{"compound": "gas-phase reaction (CH3)3CNH2 → CH3C(CH2)CH3 + NH3", "method": "r2SCAN-D4//PBE0-D3(BJ)", "remark": "not checked against measurements", "ΔH_298K of reaction [kJ/mol]": 60.3}
{"compound": "gas-phase reaction Rh(acac)3 → Rh(acac)2 + acac", "system": "acac: acetylacetonate", "method": "optB88-vdW//PBE0-D3(BJ)", "remark": "not checked against measurements", "ΔH_298K of reaction [kJ/mol]": 305.7}
{"compound": "reaction Sn(CH₃)₄(g) + SiH₄(g) → Sn(SiH₃)(CH₃)₃(g) + CH₄(g)", "method": "ωB97M-V//ωB97X-D3(BJ)", "remark": "not checked against measurements", "298 K reaction enthalpy [kJ/mol]": -37.8, "reaction Gibbs free energy (T = 100 °C, p = 1 bar) [kJ/mol]": -41.6, "reaction Gibbs free energy (T = 200 °C, p = 1 bar) [kJ/mol]": -42.2, "reaction Gibbs free energy (T = 300 °C, p = 1 bar) [kJ/mol]": -42.7, "reaction Gibbs free energy (T = 400 °C, p = 1 bar) [kJ/mol]": -43.2}
{"compound": "gas-phase oxidative-addition pathway from Ir(CH₂CHCH₂)(CO)₂ + HCl to IrH(CH₂CHCH₂)Cl(CO)₂", "method": "ωB97M-V//ωB97X-D3(BJ)", "remark": "this method missed its lab check on transition metals' reaction enthalpies; the path may end in a higher isomer of the product", "298 K reaction enthalpy [kJ/mol]": -84.7, "reaction Gibbs free energy (T = 100 °C, p = 1 bar) [kJ/mol]": -26.9, "reaction Gibbs free energy (T = 200 °C, p = 1 bar) [kJ/mol]": -11.2, "reaction Gibbs free energy (T = 300 °C, p = 1 bar) [kJ/mol]": 4.4, "reaction Gibbs free energy (T = 400 °C, p = 1 bar) [kJ/mol]": 19.9}
{"compound": "the gas-phase ligand exchange MoO2Cl2 + AlH3 → MoH(O)2Cl + AlH2Cl", "method": "r2SCAN-D4//ωB97X-D3(BJ)", "remark": "not checked against measurements", "298 K reaction enthalpy [kJ/mol]": -27.1}
{"compound": "gas-phase reaction SiBr2I2 → SiBr2I + I", "method": "ωB97M-V//PBE0-D3(BJ) in PySCF", "ΔH_298K of reaction [kJ/mol]": 274.1}
{"compound": "gas-phase reaction CH3CH(OH)CH2NCH2 → CH3C(CH2)OH + CH2NH", "method": "optB88-vdW//PBE0-D3(BJ)", "remark": "not checked against measurements", "ΔH_298K of reaction [kJ/mol]": 59.3}
{"compound": "the gas-phase reaction SiH3(NHiPr) → SiH4 + HN=CMe2", "method": "r2SCAN-D4//PBE0-D3(BJ)", "remark": "not checked against measurements", "ΔH_298K for the reaction [kJ/mol]": 118.5}
{"compound": "gas-phase reaction RuO4 + SiH3NHSiH3 → RuO3(N(SiH3)2)(OH)", "system": "second reactant: a molecular model of an imide bridge; surface modeled: silicon nitride", "method": "PW6B95-D3(BJ)//ωB97X-D3(BJ) (ωB97X-V for some structures)", "remark": "not checked against measurements; a species has a lower, rearranged form", "298 K reaction enthalpy [kJ/mol]": 97.5}
{"compound": "reaction NbF₅(g) + Si₂Cl₆(g) → Nb(SiCl₃)F₄(g) + SiCl₃F(g)", "method": "CCSD(T)//ωB97X-D3(BJ)", "remark": "not checked against measurements", "298 K reaction enthalpy [kJ/mol]": 12.7}
{"compound": "gas-phase reaction CH3C(O)OH + SiH(NH2)3 → H2 + Si(NH2)3(OC(O)(CH3))", "system": "second reactant: a molecular model of a hydride on nitride; surface modeled: silicon nitride", "method": "CCSD(T)//ωB97X-D3(BJ)", "remark": "not checked against measurements", "298 K reaction enthalpy [kJ/mol]": -109.8}
{"compound": "gas-phase reaction Zn(C2H5)(acac) → ZnH(acac) + C2H4", "system": "acac: acetylacetonate", "method": "ωB97M(2)//PBE0-D3(BJ)", "remark": "the same calculation in ωB97M-V missed its lab check", "ΔH_298K of reaction [kJ/mol]": 99.4}